Relaxed structures from a DFT study of interstitial Li at the perfect screw dislocation in InP (F-43m)

They can include metastable forms and reference structures, such as a clean host or a free molecule. Learned potentials proposed many of the starting structures, and made any amorphous part.

The defect in the dipole's cell (In288LiP288, charge +3), relaxed in r2SCAN:
577
Lattice="22.1075 -20.4519 2.0873 21.4886 20.4519 -2.0897 0 0 16.707" pbc="T T T"
In 31.31 10.659 -1.035
P 14.398 9.714 -0.787
P 28.891 9.854 -0.804
In 14.389 7.156 -0.695
P 26.478 6.434 -0.604
P 21.643 9.808 -0.567
In 16.803 10.584 -0.631
In 24.048 10.686 -0.612
P 16.805 13.144 -0.599
In 26.457 14.116 -0.644
P 19.245 6.376 -0.537
In 21.645 7.253 -0.519
P 24.048 13.24 -0.54
In 19.21 14.017 -0.507
In 19.269 3.825 -0.373
P 19.192 16.573 -0.344
In 21.592 17.46 -0.324
In 17.097 0.406 -0.036
In 42.402 0.416 0.019
In 24.129 0.457 -0.019
P 21.504 20.006 -0.023
P 14.768 -0.533 0.054
In 6.026 0.497 0.109
In 31.242 0.514 0.214
P 26.736 -3.816 0.44
In 14.697 -3.071 0.418
P 5.918 3.035 0.42
In 37.498 3.714 0.431
In 29.141 -2.952 0.554
P 35.015 2.867 0.629
P 12.347 -4.044 0.742
In 8.327 3.843 0.686
Li 35.011 5.452 0.733
In 12.283 -6.556 0.817
P 8.328 6.41 0.794
P 31.634 -7.236 0.888
In 32.493 7.279 0.908
In 31.639 -9.81 1
P 10.749 9.766 1.036
P 32.547 9.815 1.022
In 10.745 7.198 1.145
P 9.837 -7.244 1.179
P 30.095 6.475 1.23
In 34.041 -6.425 1.252
In 30.108 3.941 1.275
In 13.175 10.564 1.265
In 27.677 10.722 1.313
P 34.025 -3.829 1.354
P 13.227 2.888 1.388
P 15.613 6.335 1.429
P 27.693 13.276 1.409
P 11.15 -0.613 1.526
In 18.019 7.202 1.536
In 25.261 7.295 1.489
P 18.017 9.76 1.473
P 25.273 9.847 1.462
In 20.422 10.632 1.525
In 15.586 13.987 1.475
P 4.943 -3.781 1.643
In 36.456 -3.052 1.634
In 7.341 -2.873 1.565
P 27.735 3.011 1.63
In 15.622 3.777 1.592
P 22.864 6.411 1.576
P 20.417 13.189 1.58
In 22.822 14.066 1.569
P 20.484 2.967 1.747
In 22.873 3.859 1.736
P 22.792 16.617 1.748
P 36.312 -0.489 1.961
In 13.459 0.382 2.011
In 27.71 0.455 2.029
P 18.189 -0.467 2.126
P 25.342 -0.42 2.094
In 20.572 0.425 2.082
In 38.753 0.375 2.081
In 2.394 0.456 2.084
P 7.238 -0.355 2.175
P 20.821 -17.488 2.399
In 23.225 -16.598 2.412
P 23.092 -3.841 2.409
In 18.277 -3.014 2.398
P 15.88 -3.891 2.533
In 25.486 -2.96 2.473
P 38.682 2.915 2.503
In 4.724 3.875 2.527
P 23.183 -14.045 2.567
In 18.362 -13.244 2.602
In 20.74 -9.823 2.619
P 20.721 -7.267 2.567
In 23.128 -6.396 2.582
P 15.908 -14.136 2.705
In 25.594 -13.179 2.651
P 18.321 -10.694 2.667
P 25.586 -10.618 2.682
P 27.998 -7.189 2.74
In 15.893 -6.441 2.669
P 30.456 -3.77 2.737
In 11.037 -3.014 2.7
In 27.995 -9.753 2.829
P 9.552 3.122 2.847
In 13.486 -9.841 2.878
P 13.487 -7.296 2.921
In 30.417 -6.355 2.928
In 33.747 3.748 2.884
P 33.815 6.344 2.905
In 9.485 0.587 3.095
In 31.286 0.579 3.128
In 31.318 10.695 3.151
P 35.292 -7.329 3.32
In 8.623 -6.322 3.314
P 11.982 6.342 3.284
In 28.872 7.328 3.349
P 31.32 3.119 3.359
In 11.986 3.77 3.403
P 14.383 9.754 3.4
P 28.9 9.872 3.375
P 8.664 -3.754 3.517
In 32.846 -3.084 3.508
In 14.391 7.189 3.487
In 16.796 10.6 3.547
In 26.457 14.102 3.533
P 19.237 6.359 3.642
P 26.484 6.446 3.568
P 21.643 9.797 3.61
In 24.047 10.676 3.565
P 16.79 13.162 3.579
P 24.049 13.229 3.635
P 37.687 -3.902 3.701
P 16.847 2.919 3.729
In 26.491 3.895 3.691
In 21.638 7.242 3.658
In 19.2 14.028 3.674
In 40.092 -3.028 3.841
In 3.706 -2.95 3.779
P 24.106 3.008 3.835
In 19.248 3.804 3.806
P 19.169 16.585 3.842
In 21.574 17.47 3.861
P 40.012 -0.476 4.12
P 29.063 -0.349 4.128
P 3.536 -0.417 4.165
P 21.801 -0.442 4.178
In 16.888 0.385 4.151
In 35.327 0.374 4.186
In 42.408 0.417 4.166
In 24.164 0.467 4.151
P 21.466 20.016 4.17
P 14.454 -0.486 4.259
In 5.909 0.455 4.251
P 24.43 -17.452 4.483
In 19.608 -16.647 4.511
P 19.496 -3.869 4.495
In 21.891 -2.988 4.478
P 26.739 -3.789 4.603
In 14.633 -3.027 4.595
P 33.022 -0.646 4.589
P 5.944 3.017 4.6
In 37.468 3.791 4.63
P 19.554 -14.091 4.677
P 26.801 -14.022 4.746
In 21.971 -13.207 4.66
P 21.954 -10.651 4.71
P 17.119 -7.288 4.742
P 24.356 -7.221 4.689
In 19.524 -6.419 4.654
In 29.132 -2.893 4.687
In 17.14 -9.834 4.776
In 24.367 -9.782 4.756
In 26.765 -6.355 4.793
P 35.071 2.878 4.827
In 14.771 -13.208 4.894
In 29.21 -13.178 4.936
P 14.721 -10.683 4.93
P 29.206 -10.62 4.933
P 12.193 -3.771 4.891
In 8.327 3.961 4.909
In 12.229 -6.358 4.988
P 8.315 6.495 4.984
P 31.632 -7.26 5.057
In 32.548 7.252 5.076
In 31.627 -9.826 5.168
P 10.75 9.787 5.214
P 32.552 9.8 5.184
In 10.753 7.22 5.319
P 9.831 -7.202 5.364
In 34.081 -6.591 5.415
P 30.118 6.491 5.403
P 34.145 -4.063 5.49
In 30.06 3.961 5.451
In 13.17 10.583 5.479
In 27.673 10.707 5.496
P 13.21 2.826 5.599
P 15.606 6.313 5.601
P 18.016 9.755 5.642
P 25.269 9.839 5.641
P 27.677 13.256 5.594
In 7.366 -2.921 5.717
In 18.011 7.194 5.711
In 25.261 7.288 5.664
In 20.423 10.631 5.698
P 20.424 13.189 5.749
In 15.582 13.98 5.672
In 22.83 14.069 5.741
P 4.954 -3.8 5.814
In 36.502 -3.101 5.814
P 27.701 3.054 5.806
In 15.607 3.748 5.778
P 22.864 6.409 5.753
P 20.487 2.967 5.917
In 22.876 3.859 5.902
P 22.809 16.624 5.912
In 9.461 0.551 6.046
In 27.732 0.514 6.128
P 18.196 -0.477 6.221
P 36.576 -0.548 6.171
In 20.574 0.422 6.218
P 7.122 -0.417 6.302
P 25.384 -0.411 6.266
In 38.918 0.397 6.273
In 2.376 0.454 6.298
In 13.35 0.346 6.444
P 20.815 -17.49 6.575
In 23.218 -16.605 6.584
P 23.114 -3.827 6.597
In 18.267 -3.018 6.556
P 23.182 -14.05 6.74
P 15.872 -3.901 6.665
In 25.514 -2.955 6.655
P 38.696 2.926 6.667
In 4.719 3.874 6.678
In 18.369 -13.23 6.792
In 25.593 -13.179 6.828
In 20.751 -9.809 6.802
P 20.734 -7.254 6.752
In 15.894 -6.45 6.83
In 23.141 -6.385 6.763
P 32.996 -0.65 6.823
P 15.957 -14.111 6.921
P 18.339 -10.679 6.856
P 25.579 -10.621 6.856
P 27.981 -7.212 6.91
P 30.395 -3.818 6.869
In 13.484 -9.833 7.028
In 27.992 -9.776 6.999
P 13.478 -7.288 7.02
P 9.541 2.984 6.976
In 33.812 3.811 6.966
In 30.396 -6.391 7.089
In 11.041 -3.125 7.134
P 33.779 6.362 7.104
In 31.317 10.653 7.328
In 32.813 -3.175 7.436
In 8.602 -6.344 7.51
In 30.998 0.678 7.538
P 31.341 3.137 7.508
P 11.967 6.337 7.454
In 28.884 7.308 7.534
P 35.275 -7.306 7.57
P 11.149 -0.612 7.619
In 11.937 3.771 7.553
P 14.399 9.717 7.568
P 28.896 9.85 7.557
P 8.613 -3.792 7.733
P 26.485 6.448 7.749
In 14.389 7.159 7.66
In 16.804 10.585 7.724
In 24.051 10.683 7.742
In 26.459 14.112 7.714
P 19.247 6.377 7.817
In 21.648 7.253 7.835
P 21.647 9.807 7.788
P 16.805 13.145 7.755
P 24.051 13.238 7.814
In 19.211 14.017 7.846
P 37.667 -3.911 7.927
In 3.723 -2.936 7.946
P 16.88 2.933 7.909
In 26.461 3.904 7.882
In 40.07 -3.03 8.037
P 24.087 3.003 8.012
In 19.27 3.827 7.979
P 19.191 16.573 8.007
In 21.591 17.459 8.028
In 35.194 0.37 8.122
P 3.626 -0.399 8.339
P 21.774 -0.434 8.349
P 28.931 -0.426 8.335
In 17.095 0.407 8.319
In 24.158 0.46 8.323
P 21.502 20.005 8.327
P 14.767 -0.532 8.408
P 39.99 -0.483 8.378
In 42.381 0.416 8.382
In 6.027 0.497 8.463
P 24.421 -17.449 8.662
In 19.612 -16.629 8.692
P 19.478 -3.861 8.667
In 21.877 -2.981 8.651
In 21.984 -13.204 8.838
In 19.51 -6.415 8.83
P 26.757 -3.797 8.793
In 14.697 -3.069 8.773
P 5.919 3.035 8.774
In 37.436 3.759 8.787
P 19.574 -14.08 8.857
P 26.805 -14.019 8.922
P 21.963 -10.649 8.888
In 24.373 -9.781 8.936
P 17.101 -7.283 8.922
P 24.362 -7.221 8.869
In 29.177 -2.975 8.901
P 35.01 2.84 8.95
In 14.713 -13.233 9.019
In 17.116 -9.836 8.952
In 26.771 -6.364 8.973
In 8.328 3.845 9.04
In 29.208 -13.152 9.146
P 14.694 -10.68 9.103
P 29.211 -10.594 9.122
P 12.346 -4.041 9.097
P 8.328 6.413 9.147
P 31.627 -7.221 9.235
In 12.283 -6.554 9.176
In 32.553 7.233 9.253
In 31.639 -9.8 9.351
P 10.748 9.773 9.386
P 32.551 9.785 9.374
P 9.838 -7.248 9.536
In 10.745 7.203 9.496
In 34.024 -6.38 9.594
P 30.126 6.453 9.59
In 13.17 10.58 9.611
P 33.975 -3.762 9.689
P 13.228 2.889 9.741
In 30.046 3.919 9.651
In 27.684 10.712 9.675
P 15.614 6.335 9.782
In 25.264 7.295 9.846
P 18.018 9.759 9.826
P 25.275 9.846 9.819
P 27.695 13.268 9.767
In 15.583 13.993 9.826
In 7.343 -2.875 9.921
P 11.15 -0.613 9.881
In 15.623 3.777 9.945
P 22.867 6.411 9.931
In 18.02 7.201 9.89
In 20.423 10.632 9.877
P 20.419 13.188 9.932
In 22.824 14.064 9.922
P 4.945 -3.784 9.997
In 36.427 -3.041 9.99
P 27.684 3.052 9.987
P 20.484 2.966 10.098
In 22.871 3.86 10.087
P 22.794 16.616 10.098
P 36.229 -0.487 10.331
P 25.376 -0.415 10.441
In 13.458 0.382 10.365
In 20.578 0.424 10.429
In 38.692 0.38 10.442
In 2.393 0.455 10.436
In 27.719 0.534 10.371
P 18.194 -0.468 10.476
P 7.24 -0.356 10.529
In 18.278 -3.014 10.75
P 20.811 -17.488 10.756
In 23.217 -16.599 10.767
P 23.105 -3.833 10.764
In 25.503 -2.959 10.831
P 38.65 2.921 10.845
P 23.186 -14.046 10.922
P 20.728 -7.263 10.921
In 23.134 -6.391 10.936
P 15.881 -3.892 10.886
In 4.724 3.875 10.88
In 18.343 -13.251 10.956
In 25.595 -13.179 11.005
P 18.329 -10.696 11.021
P 25.588 -10.617 11.036
In 20.741 -9.82 10.973
In 15.892 -6.443 11.023
P 15.924 -14.135 11.056
P 27.997 -7.185 11.098
P 30.438 -3.765 11.119
In 11.035 -3.014 11.055
In 13.485 -9.848 11.236
In 27.996 -9.751 11.183
P 9.553 3.123 11.2
In 33.823 3.766 11.152
P 13.487 -7.301 11.276
In 30.42 -6.364 11.288
P 33.784 6.326 11.284
In 9.486 0.589 11.449
In 31.327 10.673 11.5
P 11.982 6.343 11.635
P 35.283 -7.307 11.657
In 8.625 -6.328 11.67
P 31.357 3.108 11.698
In 28.89 7.299 11.708
P 14.381 9.758 11.743
P 28.908 9.849 11.734
In 11.987 3.771 11.755
In 14.39 7.192 11.836
P 8.664 -3.759 11.872
In 32.816 -3.091 11.902
P 26.488 6.45 11.93
In 16.795 10.601 11.897
In 24.045 10.675 11.919
P 16.791 13.163 11.926
In 26.455 14.102 11.885
P 37.679 -3.896 12.047
P 19.237 6.357 11.995
In 21.638 7.241 12.012
P 21.642 9.796 11.964
P 24.048 13.228 11.989
In 19.201 14.028 12.023
In 3.707 -2.95 12.131
P 16.848 2.917 12.081
In 26.465 3.907 12.086
In 40.087 -3.026 12.187
P 24.091 3.003 12.19
In 19.25 3.802 12.16
P 19.172 16.586 12.184
In 21.576 17.469 12.209
P 40.004 -0.473 12.455
P 3.539 -0.417 12.515
P 21.802 -0.446 12.523
P 28.892 -0.418 12.522
In 16.89 0.383 12.502
In 42.403 0.417 12.511
In 24.169 0.46 12.502
In 31.06 0.777 12.502
P 21.471 20.016 12.51
P 14.454 -0.488 12.611
In 35.277 0.394 12.584
In 5.911 0.455 12.603
P 24.429 -17.452 12.835
P 19.494 -3.874 12.846
In 21.887 -2.991 12.83
In 19.583 -16.649 12.862
In 14.631 -3.03 12.947
P 19.556 -14.093 13.027
In 21.969 -13.212 13.014
P 24.351 -7.226 13.045
In 19.518 -6.426 13.005
P 26.725 -3.799 12.975
P 5.945 3.016 12.952
In 37.455 3.788 12.983
P 26.801 -14.023 13.1
P 21.953 -10.655 13.063
In 17.123 -9.851 13.121
In 24.365 -9.787 13.11
P 17.113 -7.301 13.094
In 29.133 -2.972 13.119
In 14.718 -13.274 13.172
In 26.758 -6.367 13.156
P 12.191 -3.776 13.245
P 32.99 -0.654 13.212
P 35.044 2.894 13.175
In 29.211 -13.178 13.29
P 14.713 -10.728 13.275
P 29.207 -10.619 13.287
In 12.227 -6.363 13.34
In 8.327 3.96 13.262
P 8.315 6.493 13.338
P 31.635 -7.259 13.416
In 32.544 7.229 13.402
In 31.629 -9.827 13.523
P 32.551 9.779 13.547
P 10.751 9.783 13.568
P 9.833 -7.219 13.718
In 10.753 7.218 13.672
In 34.085 -6.586 13.764
P 30.126 6.448 13.778
In 13.173 10.578 13.827
In 27.671 10.706 13.841
P 34.151 -4.052 13.856
In 30.06 3.917 13.89
P 27.676 13.256 13.945
P 13.21 2.825 13.952
P 15.605 6.313 13.951
In 25.257 7.288 14.025
P 18.014 9.755 13.994
P 25.267 9.839 13.996
In 20.421 10.632 14.05
In 15.587 13.979 14.021
In 7.366 -2.921 14.07
In 15.607 3.748 14.13
P 22.862 6.406 14.106
In 18.01 7.194 14.063
P 20.421 13.19 14.101
In 22.828 14.071 14.093
P 4.953 -3.799 14.167
In 36.514 -3.086 14.166
P 27.686 3.03 14.171
P 20.485 2.964 14.272
In 22.875 3.855 14.266
P 22.807 16.626 14.264
In 9.461 0.55 14.399
P 36.583 -0.534 14.525
P 18.194 -0.48 14.571
P 25.34 -0.419 14.634
In 20.573 0.419 14.566
In 38.929 0.388 14.614
In 2.38 0.455 14.646
In 27.692 0.497 14.59
P 7.122 -0.417 14.655
In 13.352 0.345 14.797
P 20.81 -17.491 14.919
In 23.215 -16.606 14.934
In 18.263 -3.022 14.907
P 15.869 -3.907 15.017
P 23.097 -3.837 14.952
In 25.491 -2.958 15.025
P 38.709 2.919 15.003
In 4.719 3.873 15.029
P 23.18 -14.052 15.095
In 18.355 -13.236 15.129
P 20.725 -7.261 15.105
In 23.132 -6.393 15.119
P 15.94 -14.114 15.234
In 25.591 -13.182 15.183
P 18.331 -10.685 15.203
P 25.579 -10.625 15.211
In 20.744 -9.816 15.152
In 15.889 -6.457 15.179
P 27.983 -7.218 15.268
P 30.42 -3.83 15.269
P 9.541 2.983 15.329
In 33.705 3.716 15.311
In 13.481 -9.849 15.36
In 27.992 -9.781 15.355
P 13.475 -7.301 15.37
P 32.998 -0.67 15.447
In 30.401 -6.401 15.456
In 11.041 -3.126 15.486
P 33.761 6.328 15.469
P 11.967 6.335 15.807
P 35.281 -7.312 15.915
In 8.601 -6.347 15.858
In 32.856 -3.202 15.852
P 31.319 2.928 15.888
In 11.938 3.769 15.907
In 28.865 7.314 15.878
P 11.149 -0.613 15.971
P 8.613 -3.794 16.085
P 37.682 -3.913 16.27
In 3.721 -2.934 16.298
P 16.879 2.932 16.262
In 26.479 3.885 16.274
In 40.084 -3.034 16.386
P 24.091 3.001 16.372
In 35.212 0.334 16.512
P 40.018 -0.486 16.714
P 3.624 -0.397 16.692
P 21.75 -0.439 16.706
P 28.903 -0.437 16.674
P 24.421 -17.449 17.011
In 19.624 -16.632 17.041
P 19.467 -3.866 17.02
In 21.864 -2.985 17.005
P 19.561 -14.083 17.202
In 21.977 -13.207 17.19
P 21.956 -10.654 17.24
P 24.353 -7.232 17.222
In 19.504 -6.419 17.183
P 26.804 -14.022 17.277
In 14.723 -13.218 17.314
In 17.114 -9.838 17.297
In 24.367 -9.789 17.289
P 17.095 -7.286 17.274
In 26.761 -6.375 17.328
In 29.207 -13.157 17.5
P 14.687 -10.677 17.451
P 29.211 -10.6 17.477
